First-principles data

[transition-state theory on rev-vdW-DF2//r2SCAN+rVV10] a-Si3N4 with an areal density of 4.3 per nm² for NH2 and 4.3 per nm² for NH, reaction N-H* + MoO2Cl2 → N-MoO2Cl* + HCl at a full inhibitor layer of butanoic acid (bound by nPrCOOH + NH2* → C4H7O2* + NH3; 4.3 per nm²), 1.16 nm² supercell, gas pressure 10 Pa (remark: not checked against measurements; its edge-sharing tetrahedra may be unusually reactive; one patch of a glass that a learned potential made; the slab has a lower form; with estimated vibrations): Arrhenius activation energy of the reaction from the adsorbed state (400 °C) = 1.46 eV, log10 of the rate constant of the reaction from the adsorbed state in s⁻¹ (400 °C) = 2.3, log10 of the reverse rate constant in s⁻¹ (400 °C) = 7.7, Arrhenius activation energy of desorption of the gaseous product (400 °C) = 0.42 eV, log10 of the rate constant of desorption of the gaseous product in s⁻¹ (400 °C) = 12.1, log10 of the reaction probability per collision (400 °C) = -9.6
[r2SCAN] 4H-SiC (space group P6₃mc) in which Al replaces 6.25% of the Si atoms (3.0×10²¹ cm⁻³), neutral impurity under periodic boundary conditions, hexagonal-layer site surrounded by 4 C, site-symmetry group 3m, cell held at the undoped r2SCAN lattice, without spin-orbit coupling (remark: the same calculation in HSE06 missed its lab check; another form is close in energy, and other methods may prefer it): theoretical change in the band gap (undoped host with as many holes in jellium) = 0.074 eV, optical effective mass (undoped host with as many holes in jellium) = 1.14 m_e, unscreened plasma energy (undoped host with as many holes in jellium) = 1.91 eV